Calculations on the interface of AlxGa1−xN (x = 0.1875) with AlxGa1−xN (x = 0.0625) grown on GaN(0001) with HSE06+SOC (remark: this method failed a lab check: barrier for holes) yield a valence band discontinuity ΔEv (positive if higher in the first layer) of -0.095 eV.

With HSE06+SOC, we obtain for the interface of InxAl1−xP (x = 0.625) with Ge grown on Ge(110) a valence band discontinuity ΔEv (positive if higher in the first layer) of -1.164 eV, a computed bandgap of the first layer of 2.075 eV and a computed bandgap of the second layer of 0.716 eV.

Calculations on the interface of In0.6875Al0.125Ga0.1875As0.6875Sb0.3125 with InAs0.5625P0.125Sb0.3125 grown on GaSb(001) with HSE06+SOC yield a valence band discontinuity ΔEv (positive if higher in the first layer) of -0.079 eV and a computed bandgap of the first layer of 0.356 eV.

With a dielectric-dependent hybrid+SOC, we obtain for the interface of BaxSr1−xZrO3 (x = 0.5) with LaxY1−xScO3 (x = 0.5) grown on PrScO3(001) a valence band discontinuity ΔEv (positive if higher in the first layer) of -0.548 eV, a computed bandgap of the first layer of 5.599 eV and a computed bandgap of the second layer of 6.226 eV.

With a dielectric-dependent hybrid+SOC, we obtain for the interface of KNbO3 with SrZrxTi1−xO3 (x = 0.25) grown on KNbO3(001) a valence band discontinuity ΔEv (positive if higher in the first layer) of 0.074 eV, a computed bandgap of the first layer of 2.889 eV and a computed bandgap of the second layer of 3.669 eV.

Calculations on CdS0.0625Se0.9375/GaP0.0625Sb0.9375 on InAs(110) with HSE06+SOC yield a valence band discontinuity ΔEv (positive if higher in the first layer) of -1.460 eV, a computed bandgap of the first layer of 1.415 eV and a computed bandgap of the second layer of 0.563 eV.

With HSE06+SOC, we obtain for Hg0.4375Zn0.1875Cd0.375S/Ge on Ge(110) a valence band discontinuity ΔEv (positive if higher in the first layer) of -1.427 eV, a computed bandgap of the first layer of 1.393 eV and a computed bandgap of the second layer of 0.716 eV.

With HSE06+SOC, we obtain for the interface of Ge with AlAs1−xPx (x = 0.0625) grown on Ge(110) a valence band discontinuity ΔEv (positive if higher in the first layer) of 1.293 eV, a computed bandgap of the first layer of 0.716 eV and a computed bandgap of the second layer of 1.984 eV.

With HSE06+SOC, we obtain for Al0.625Ga0.375N/GaN on GaN(0001) (remark: this method failed a lab check: barrier for holes) a valence band discontinuity ΔEv (positive if higher in the first layer) of -0.362 eV.

With HSE06+SOC, we obtain for the interface of InxAl1−xN (x = 0.125) with AlN grown on Al0.375Ga0.625N(0001) (remark: this method failed a lab check: barrier for holes) a valence band discontinuity ΔEv (positive if higher in the first layer) of 0.066 eV.

Calculations on BaHf0.25Ti0.75O3/PbHf0.25Ti0.75O3 on PbHf0.25Ti0.75O3(001) with a dielectric-dependent hybrid+SOC yield a valence band discontinuity ΔEv (positive if higher in the first layer) of -0.975 eV, a computed bandgap of the first layer of 3.470 eV and a computed bandgap of the second layer of 2.509 eV.

With a dielectric-dependent hybrid+SOC, we obtain for the interface of LaGaxSc1−xO3 (x = 0.5) with BiAlxSc1−xO3 (x = 0.25) grown on SrTiO3(001) a valence band discontinuity ΔEv (positive if higher in the first layer) of -1.103 eV, a computed bandgap of the first layer of 6.711 eV and a computed bandgap of the second layer of 3.411 eV.

Calculations on the interface of KxNa1−xTaO3 (x = 0.5) with LaGaxSc1−xO3 (x = 0.5) grown on SrTiO3(001) with a dielectric-dependent hybrid+SOC yield a valence band discontinuity ΔEv (positive if higher in the first layer) of -0.220 eV, a computed bandgap of the first layer of 4.009 eV and a computed bandgap of the second layer of 6.711 eV.

With a dielectric-dependent hybrid+SOC, we obtain for the interface of β-Al0.25In0.25Ga1.5O3 with β-(AlxGa1−x)2O3 (x = 0.625) grown on β-Al0.25Ga1.75O3(010) (remark: this method failed a lab check: barrier for holes) a valence band discontinuity ΔEv (positive if higher in the first layer) of 0.071 eV.

Calculations on Ba0.5Ca0.5HfO3/BaZr0.75Ti0.25O3 on BaZr0.75Ti0.25O3(001) with a dielectric-dependent hybrid+SOC yield a valence band discontinuity ΔEv (positive if higher in the first layer) of -0.334 eV, a computed bandgap of the first layer of 6.073 eV and a computed bandgap of the second layer of 4.255 eV.

With HSE06+SOC, we obtain for the interface of Ge with Zn0.625Mg0.375S0.6875Se0.3125 grown on GaAs(110) a valence band discontinuity ΔEv (positive if higher in the first layer) of 2.251 eV, a computed bandgap of the first layer of 0.711 eV and a computed bandgap of the second layer of 3.061 eV.

Calculations on the interface of CaHfO3 with YLuO3 grown on KTaO3(001) with a dielectric-dependent hybrid+SOC yield a valence band discontinuity ΔEv (positive if higher in the first layer) of -0.990 eV, a computed bandgap of the first layer of 6.695 eV and a computed bandgap of the second layer of 6.344 eV.

With HSE06+SOC, we obtain for the interface of ZnxCd1−xS (x = 0.1875) with Al0.4375Ga0.5625P0.875Sb0.125 grown on Ge(110) a valence band discontinuity ΔEv (positive if higher in the first layer) of -1.179 eV, a computed bandgap of the first layer of 2.228 eV and a computed bandgap of the second layer of 1.717 eV.

With a dielectric-dependent hybrid+SOC, we obtain for the interface of SrSnO3 with PbTiO3 grown on SrSnO3(001) a valence band discontinuity ΔEv (positive if higher in the first layer) of -1.813 eV, a computed bandgap of the first layer of 4.281 eV and a computed bandgap of the second layer of 2.291 eV.

Calculations on the interface of β-AlInxGa1−xO3 (x = 0.25) with β-(InxGa1−x)2O3 (x = 0.125) grown on β-Ga2O3(−201) with a dielectric-dependent hybrid+SOC (remark: this method failed a lab check: barrier for holes) yield a valence band discontinuity ΔEv (positive if higher in the first layer) of -0.215 eV.

With a dielectric-dependent hybrid+SOC, we obtain for the interface of β-(AlxGa1−x)2O3 (x = 0.375) with β-Al1.25In0.25Ga0.5O3 grown on β-Ga2O3(001) (remark: this method failed a lab check: barrier for holes) a valence band discontinuity ΔEv (positive if higher in the first layer) of 0.194 eV.

Calculations on the interface of In0.6875Ga0.3125As0.6875Sb0.3125 with CdSe grown on InAs(110) with HSE06+SOC yield a valence band discontinuity ΔEv (positive if higher in the first layer) of 1.090 eV, a computed bandgap of the first layer of 0.182 eV and a computed bandgap of the second layer of 1.382 eV.

With a dielectric-dependent hybrid+SOC, we obtain for La0.5Bi0.5AlO3/LaAlO3 on LaAlO3(001) a valence band discontinuity ΔEv (positive if higher in the first layer) of 0.457 eV, a computed bandgap of the first layer of 4.157 eV and a computed bandgap of the second layer of 5.680 eV.

With a dielectric-dependent hybrid+SOC, we obtain for the interface of β-(AlxGa1−x)2O3 (x = 0.125) with β-Al0.25In0.25Ga1.5O3 grown on β-Al0.25In0.25Ga1.5O3(001) (remark: this method failed a lab check: barrier for holes) a valence band discontinuity ΔEv (positive if higher in the first layer) of 0.030 eV.